{"formula": "monoclinic ZrO2", "sg": "P21/c", "case": "pair made of silicon replacing zirconium and titanium replacing zirconium, charge state 0", "xc": "r²SCAN", "remark": "such values missed their lab check", "initial-state O 1s core-level shift ΔEB with respect to the perfect crystal for the atom at 2.8 Å from the defect centre [eV]": 0.47, "initial-state O 1s core-level shift ΔEB with respect to the perfect crystal for the atom at 2.9 Å from the defect centre [eV]": 0.14, "initial-state O 1s core-level shift ΔEB with respect to the perfect crystal for the atom at 3.2 Å from the defect centre [eV]": -0.40, "initial-state O 1s core-level shift ΔEB with respect to the perfect crystal for the atom at 3.5 Å from the defect centre [eV]": 0.14, "initial-state O 1s core-level shift ΔEB with respect to the perfect crystal for the atom at 4.0 Å from the defect centre [eV]": -0.62, "initial-state O 1s core-level shift ΔEB with respect to the perfect crystal for the atom at 4.4 Å from the defect centre [eV]": -0.56}